{"formula": "protoenstatite (MgSiO3)", "case": "free holes", "xc": "r2SCAN+SOC", "peak thermoelectric power factor per relaxation time at 300 K [×10¹⁰ W/(m K² s)]": 8.1, "peak thermoelectric power factor per relaxation time at 600 K [×10¹⁰ W/(m K² s)]": 11, "peak thermoelectric power factor per relaxation time at 900 K [×10¹⁰ W/(m K² s)]": 11}